Calculated properties

Formula; Space group; System; Method; Remark; Result
Cs₃As₇ (110); F-43m; -; DFT-r2SCAN; perhaps lowered by a distortion; surface energy per unit area 0.01 J m-2
MgPd₃Au; C2/c; -; the RPA on the bulk modulus (on r²SCAN's orbitals); -; B_RPA 152 GPa
Cs₈CrO₅(N₃)₃F (101); P1; treated as non-magnetic; r²SCAN+rVV10; -; surface energy per unit area 0.25 J m-2
Sr₂MnZrO₆; Fm-3m; -; PBEsol+DMFT at 600 K; -; "spectral weight on magnetic ions normalised to the total at the poorer edge of the DMFT energy gap, assigned 0 if there is no gap or a broad band sets it 64 %; mean persistent Mn moment (DMFT) 2.96 μB"
NbMoO₄; Pca2₁; -; r²SCAN+U; -; "maximum local magnetic moment 1.57 μB; μ_0M_s 0.00 T; energy by which FM order is favored over the best competing order -60 meV per magnetic atom"
GaSnO₂; R-3m; -; DFT-r2SCAN; -; mean atomic volume 13.3 Å³/atom
Nb₃Fe₂Pd; Fd-3m; -; DFT-r2SCAN; the magnetic order is undecided; "maximum local magnetic moment 2.70 μB; μ_0M_s 0.43 T; spin polarization ratio at the Fermi energy (absolute value) 5 %; energy by which FM order is favored over the best competing order 2 meV per magnetic atom"
MnRhAl₂; I4/mmm; double counting: fixed, bands: r2scan, kelvin: 600; r²SCAN+DMFT at 600 K with a fixed double counting, paramagnetic; -; "Eg (DMFT, paramagnetic) 0.0 eV; maximum persistent local magnetic moment along one axis in the paramagnetic state (DMFT) 1.96 μB; maximum instantaneous local moment along a single axis (DMFT) 2.48 μB"